Simulation summary

At the optB88-vdW//rev-vdW-DF2 level, the reaction Mo((CH3)3CN)2(N(CH3)2)2(g) + NH3(g) → Mo(s) + 5 HCN(g) + 7 CH4(g) (remark: this method missed its lab check, putting depositions too far uphill) shows a ZPE-uncorrected reaction energy (electronic energies only) of 5.36 eV, a Gibbs reaction energy at 200 °C, all gases at 1 bar each of -2.61 eV, a Gibbs reaction energy at 300 °C, all gases at 1 bar each of -4.08 eV and a Gibbs reaction energy at 400 °C, all gases at 1 bar each of -5.53 eV.